Calculated properties

Within r2SCAN meta-GGA, Mo2ZnN (space group P63/mmc) is found to have a formation energy of -0.16 eV/atom.
Within vdW-DF2, rhombohedral Ni₂CoGe₄ (space group No. 166) is found to have a calculated band gap of 0.00 eV.